tetragonal FeCo$_8$ (I4/mmm), uniaxially strained by +2% along [110], zero transverse strain
functional: DFT-r2SCAN
density of electronic states g(E) within roughly 0.2 eV on either side of the Fermi level: 0.675 states/eV per atom
spin polarization near the Fermi level: -62.11 %
maximum site-projected spin moment: 2.904 μ_B

tetragonal Fe$_6$GaTl (P4/mmm)
functional: LDA (VWN)
density of electronic states g(E) within roughly 0.2 eV on either side of the Fermi level: 0.489 states/eV per atom
spin polarization near the Fermi level: -53.74 %
maximum site-projected spin moment: 2.448 μ_B

rhombohedral Li$_2$CaAg$_2$P$_2$ (R$\bar{3}$m), (10$\bar{1}$0)-plane biaxial strain: -2.4%
functional: DFT-HSE06
density of electronic states g(E) within roughly 0.2 eV on either side of the Fermi level: 0.026 states/eV per atom

orthorhombic Co$_3$Cu$_3$Sn$_2$ (Pmmm), +2% axial strain in the [010] direction
functional: BLYP
density of electronic states g(E) within roughly 0.2 eV on either side of the Fermi level: 0.967 states/eV per atom
spin polarization near the Fermi level: -45.34 %
maximum site-projected spin moment: 0.824 μ_B

cubic molybdenum tribromide (MoBr$_3$) (Pm$\bar{3}$m)
functional: AM05
remark: not the ground state; doubtful
density of electronic states g(E) within roughly 0.2 eV on either side of the Fermi level: 1.266 states/eV per atom
average electron speed at the Fermi level: 4.064 10⁵ m/s
maximum site-projected spin moment: 0.001 μ_B

ScRhSnAl4 (P4/mmm), +1% biaxial strain in the (100) plane, other dimensions held
functional: DFT-HSE06
density of electronic states g(E) within roughly 0.2 eV on either side of the Fermi level: 0.257 states/eV per atom
strain energy per atom: 2.756 meV per atom
avg. in-plane stress (+ = tension): 2.435 GPa

Y4Si5Ge (C2/m), +1% uniaxial strain along [001]
functional: DFT-PBEsol
density of electronic states g(E) within roughly 0.2 eV on either side of the Fermi level: 0.274 states/eV per atom
strain energy per atom: 0.819 meV per atom
longitudinal stress in uniaxial tension (+) or compression (−): 1.281 GPa

monoclinic PtPd$_2$Ni$_6$ (C2/m)
functional: DFT-HSE06
density of electronic states g(E) within roughly 0.2 eV on either side of the Fermi level: 0.313 states/eV per atom
spin polarization near the Fermi level: -40.48 %
maximum site-projected spin moment: 1.198 μ_B

rhombohedral In$_2$S$_2$Te (R3m), -2.25% axial strain in the [0001] direction
functional: HLE17
density of electronic states g(E) within roughly 0.2 eV on either side of the Fermi level: 0.226 states/eV per atom

Au3Cu (Pm-3m), +2% biaxial strain in the (110) plane
functional: DFT (LDA)
remark: doubtful
density of electronic states g(E) within roughly 0.2 eV on either side of the Fermi level: 0.330 states/eV per atom
average electron speed at the Fermi level: 8.351 10⁵ m/s

orthorhombic SnGa$_2$GeP$_4$ (Fmm2), with the lattice vectors of SnIn$_2$GeP$_4$
functional: DFT-PBEsol
density of electronic states g(E) within roughly 0.2 eV on either side of the Fermi level: 0.284 states/eV per atom

monoclinic HfZr$_3$N$_4$ (C2/m)
functional: WC
density of electronic states g(E) within roughly 0.2 eV on either side of the Fermi level: 0.319 states/eV per atom

monoclinic AuSbSe (C2/m)
functional: DFT-r2SCAN
density of electronic states g(E) within roughly 0.2 eV on either side of the Fermi level: 0.194 states/eV per atom

tetragonal FePt$_2$Ni (P4/mmm), shear strain of +2.25% between the [110] and [001] directions
functional: DFT-PBEsol
density of electronic states g(E) within roughly 0.2 eV on either side of the Fermi level: 0.886 states/eV per atom
average electron speed at the Fermi level: 3.255 10⁵ m/s
spin polarization near the Fermi level: -54.08 %
maximum site-projected spin moment: 3.167 μ_B
strain energy per atom: 2.792 meV per atom
stress in shear: 2.977 GPa

trigonal Zr$_3$NbAl$_2$C$_2$ (P3m1), (0001)-plane biaxial strain: +2%
functional: BEEF-vdW
density of electronic states g(E) within roughly 0.2 eV on either side of the Fermi level: 0.388 states/eV per atom
strain energy per atom: 10.38 meV per atom
avg. in-plane stress (+ = tension): 4.935 GPa

cubic lithium peroxide (LiO) (Fm$\bar{3}$m)
functional: MS2
density of electronic states g(E) within roughly 0.2 eV on either side of the Fermi level: 1.288 states/eV per atom
average electron speed at the Fermi level: 2.438 10⁵ m/s
energy per atom referenced to the P63/mmc structure: 642.6 meV per atom

tetragonal Ni$_8$Ag (I4/mmm)
functional: DFT-PBEsol
density of electronic states g(E) within roughly 0.2 eV on either side of the Fermi level: 1.792 states/eV per atom
spin polarization near the Fermi level: -80.02 %
maximum site-projected spin moment: 0.596 μ_B

cubic Ni$_3$AuO (Pm$\bar{3}$m)
functional: DFT-r2SCAN
density of electronic states g(E) within roughly 0.2 eV on either side of the Fermi level: 1.088 states/eV per atom
G$_{VRH}$: 52.95 GPa
polycrystalline Young's modulus (Hill): 146.1 GPa
stiffness matrix element C11: 299.3 GPa
stiffness matrix element C12: 152.7 GPa
stiffness matrix element C44: 42.50 GPa

CoMn (P3m1), -1.2% biaxial strain in the (10-10) plane
functional: DFT-PBEsol
density of electronic states g(E) within roughly 0.2 eV on either side of the Fermi level: 1.432 states/eV per atom
average electron speed at the Fermi level: 2.388 10⁵ m/s
spin polarization near the Fermi level: 0.02 %
maximum site-projected spin moment: 1.093 μ_B
strain energy per atom: 4.924 meV per atom
avg. in-plane stress (+ = tension): -6.473 GPa

Y4AlS3 (I4/mmm)
functional: DFT-HSE06
density of electronic states g(E) within roughly 0.2 eV on either side of the Fermi level: 0.219 states/eV per atom
G$_{VRH}$: 52.15 GPa
polycrystalline Young's modulus (Hill): 128.4 GPa
stiffness matrix element C11: 193.0 GPa
stiffness matrix element C12: 24.08 GPa
stiffness matrix element C13: 22.34 GPa

orthorhombic VCu$_3$ (Pmmn)
functional: BLYP+SOC
density of electronic states g(E) within roughly 0.2 eV on either side of the Fermi level: 0.570 states/eV per atom

rhombohedral Zr$_3$O (R$\bar{3}$c)
functional: DFT-HSE06
density of electronic states g(E) within roughly 0.2 eV on either side of the Fermi level: 0.256 states/eV per atom

PtTi4Al5 (P4/m), +2.4% uniaxial strain along [001], other dimensions held
functional: r2SCAN-L
density of electronic states g(E) within roughly 0.2 eV on either side of the Fermi level: 0.598 states/eV per atom
strain energy per atom: 3.938 meV per atom
longitudinal stress in uniaxial tension (+) or compression (−): 3.714 GPa

orthorhombic TaMoRuIr$_5$ (Pmm2)
functional: DFT-r2SCAN
density of electronic states g(E) within roughly 0.2 eV on either side of the Fermi level: 0.437 states/eV per atom

Ti5Te4 (I4/m), at 1.5 GPa
functional: DFT (LDA)
density of electronic states g(E) within roughly 0.2 eV on either side of the Fermi level: 0.690 states/eV per atom

RaIrNiSe6 (P-6m2)
functional: DFT-HSE06
remark: doubtful: the cell's symmetry or starting geometry may have kept it from a lower structure
density of electronic states g(E) within roughly 0.2 eV on either side of the Fermi level: 0.288 states/eV per atom

tetragonal Au$_5$Zn$_3$ (P4/mmm), (001)-plane biaxial strain: +1%
functional: DFT-PBEsol
density of electronic states g(E) within roughly 0.2 eV on either side of the Fermi level: 0.233 states/eV per atom
strain energy per atom: 0.875 meV per atom
avg. in-plane stress (+ = tension): 1.108 GPa

orthorhombic Ta$_3$W$_3$Mo$_2$ (Immm), -2.4% axial strain in the [001] direction
functional: DFT-HSE06
density of electronic states g(E) within roughly 0.2 eV on either side of the Fermi level: 0.406 states/eV per atom
strain energy per atom: 8.172 meV per atom
longitudinal stress in uniaxial tension (+) or compression (−): -7.027 GPa

hexagonal tungsten carbide (P$\bar{6}$m2), +3% axial strain in the [11$\bar{2}$0] direction
functional: DFT (LDA)
density of electronic states g(E) within roughly 0.2 eV on either side of the Fermi level: 0.155 states/eV per atom
average electron speed at the Fermi level: 5.334 10⁵ m/s
strain energy per atom: 16.03 meV per atom
longitudinal stress in uniaxial tension (+) or compression (−): 17.66 GPa

tetragonal BaIrGe (P4/nmm)
functional: DFT-r2SCAN
density of electronic states g(E) within roughly 0.2 eV on either side of the Fermi level: 0.632 states/eV per atom

tetragonal La$_2$Rh$_4$PdAs$_3$ (P$\bar{4}$m2)
functional: r2SCAN-L
density of electronic states g(E) within roughly 0.2 eV on either side of the Fermi level: 0.551 states/eV per atom

orthorhombic W$_2$Co$_3$Ag$_3$ (Amm2)
functional: DFT-PBEsol
density of electronic states g(E) within roughly 0.2 eV on either side of the Fermi level: 1.016 states/eV per atom